## a-Si0.6Hf0.4O1.45N0.36/GaN stack
r2SCAN with hybrid band edges results
remark: a learned potential made the glass
hole barrier: 0.50 eV

## monoclinic Ga2Se3(010) grown on β-Mg2Si(110)
r2SCAN+rVV10 results
work of separation: 0.92 J/m²
shortest distance across: 2.41 Å
interface dipole: 0.50 eV

## Pnma PtSi(100) on I4/mmm TiGa3(101)
r2SCAN+rVV10 results
work of separation: 3.20 J/m²
shortest distance across: 2.43 Å
contact potential: 0.61 eV

## tetragonal AgInS2(110) with a tetragonal AlInAs2(100) [zincblende (110)] overlayer, lattice match 2
hybrid DFT (HSE06) results
remark: not checked against measurements
valence offset (film less substrate): 0.94 eV
conduction offset (film less substrate): 0.89 eV